Calculated properties

Fr2Am3O6 [C2/m]
functional: DFT (r2SCAN)
volume: 21.7 Å3/atom

Cr2AsN [Pmmn]
functional: DFT (r2SCAN)
modulus of rigidity: 101 GPa
Young's modulus: 248 GPa
Poisson ratio: 0.23
mass per unit volume: 6.50 g/cc
modulus of hydrostatic compression: 151 GPa
AU: 0.19

ScTa3C4 [Cmmm]
functional: DFT (r2SCAN)
elastic stiffness C11: 571 GPa
elastic stiffness C12: 124 GPa
elastic stiffness C13: 183 GPa
elastic stiffness C22: 651 GPa
elastic stiffness C23: 120 GPa
elastic stiffness C33: 585 GPa

VCuZnAl [P4mm]
functional: DFT (r2SCAN)
CIE L*: 81
a* value: 0.00
CIE b*: 2
colour coordinate C* (CIELAB): 2

Hf2VPd [P4/mmm]
functional: DFT (r2SCAN)
elastic stiffness C11: 191 GPa
elastic stiffness C12: 98.1 GPa
elastic stiffness C13: 116 GPa
elastic stiffness C33: 204 GPa
elastic stiffness C44: 58.3 GPa
elastic stiffness C66: 50.6 GPa

vivianite (Fe3(PO4)2·8H2O)
functional: hybrid DFT (HSE06)
theoretical minimum direct band gap: 3.91 eV

LiInSnO4 [Imma]
functional: r²SCAN + SOC
valence-band spin splitting Δv: 0.00 meV
spin-splitting parameter α of the valence band: 0.00 eV Å
CB spin splitting: 0.00 meV
spin-splitting coefficient α for conduction electrons: 0.00 eV Å

In11Sb3O24 [P1]
functional: DFT (r2SCAN)
occupation n_5s per In atom: 0.5
DOS-weighted average of E − E_VBM over occupied In 5s states: -4.63 eV
occupation n_5p per In atom: 0.7
DOS-weighted average of E − E_VBM over occupied In 5p states: -2.91 eV
occupation n_5s per Sb atom: 0.7
DOS-weighted average of E − E_VBM over occupied Sb 5s states: -7.84 eV

La6CrSn2S14 [P1]
functional: DFT (r2SCAN)
elastic stiffness C44: 32.3 GPa
elastic stiffness C55: 35.5 GPa
elastic stiffness C66: 34.1 GPa
elastic stiffness C14: 0.2 GPa
elastic stiffness C15: 0.5 GPa
elastic stiffness C16: -1.6 GPa

Ba3CaU2O9 [P-3m1]
functional: r²SCAN+U
net magnetic moment μ: 0.00 μ_B/atom

FrNa4I5 [C2/m]
functional: r²SCAN+rVV10
hull distance: 52 meV per atom
mass per unit volume: 4.11 g/cc
formation energy with SOC: -1.461 eV/atom

Ca3Cu6Ga5 [Immm]
functional: DFT (r2SCAN)
plasma energy ħω_p: 4.45 eV
root-mean-square Fermi velocity: 5.77 ×10⁵ m/s
bulk resistivity × electron mean free path: 15.2 ×10⁻¹⁶ Ω m²
ωp,min: 4.15 eV
plasma frequency along the direction where it is highest: 4.84 eV
product of resistivity and electron mean free path along the most favourable axis: 12.7 ×10⁻¹⁶ Ω m²

MgPdPtZn [I-4m2]
functional: DFT (r2SCAN)
reflectivity at 450 nm: 54 %
reflectivity at 550 nm: 60 %
reflectivity at 633 nm: 65 %
reflectivity at 650 nm: 66 %

Yb2InGe2 [P4/mbm]
functional: DFT (r2SCAN)
plasma energy ħω_p: 2.82 eV
root-mean-square Fermi velocity: 2.79 ×10⁵ m/s
bulk resistivity × electron mean free path: 18.7 ×10⁻¹⁶ Ω m²
ωp,min: 2.52 eV
plasma frequency along the direction where it is highest: 2.96 eV
product of resistivity and electron mean free path along the most favourable axis: 18.1 ×10⁻¹⁶ Ω m²

Sr3Ca4Mg [P4/mmm]
functional: DFT (r2SCAN)
remark: metallic, and in good metals electrons carry most of the heat
ratio of bulk to shear moduli (K/G): 1.85
longitudinal speed of sound: 3.69 km s⁻¹
shear wave velocity: 2.07 km s⁻¹
average sound speed v_avg: 2.30 km s⁻¹
Debye temperature (ΘD): 193 K
minimum lattice thermal conductivity: 0.34 W m-1 K-1

Sr2YNi2AlO7 [Ima2]
functional: r²SCAN+U
unsigned quadrupole coupling constant (QCC) of Al: 9.82 MHz
highest NQR transition frequency for Al: 2.90 MHz

BaSrNi4V4O16 [I-4c2]
functional: hybrid DFT (HSE06)
theoretical minimum direct band gap: 4.34 eV

Rb3Ga2F9 [P63/mmc]
functional: DFT (r2SCAN)
hull distance: 28 meV per atom
atomization energy per atom: 4.14 eV/atom
mass per unit volume: 3.96 g/cc

rhombohedral CeOF
functional: r²SCAN+U
hull distance: 0.0 meV per atom
mass per unit volume: 6.27 g/cc

Sr2ZrPt4Sn3 [P-4m2]
functional: DFT (r2SCAN)
density of states at the Fermi energy including spin-orbit interaction: 0.52 per eV per atom

ordered Ta1.5Nb1.5Ir [R32]
functional: DFT (r2SCAN)
reflectivity at 450 nm: 65 %
reflectivity at 550 nm: 62 %
reflectivity at 633 nm: 64 %
reflectivity at 650 nm: 64 %

LiCmSiO4 [P21/c]
functional: DFT (r2SCAN)
total moment μ_tot: 0.00 μB per formula unit

YPd3In2 [P-3m1]
functional: DFT (r2SCAN)
theoretical VBM–CBM gap: 0.00 eV

Cu2Co3Mn3O16 [Cm]
functional: r²SCAN+U
remark: One compound that might be among its lowest competing phases, Cu5Co19O32 (structure by analogy, space group R3m, with 56 atoms in its primitive cell), went uncalculated, so the energy above the hull may be too low
hull distance: 175 meV per atom